{"compound": "YNb5VSn6", "space_group": "Cmm2", "method": "DFT-PBEsol", "remark": "doubtful: it includes the strain energy of another functional's geometry", "mixing enthalpy with respect to P6/mmm YNb6Sn6 and P6/mmm YV6Sn6 [meV/atom]": 8.980}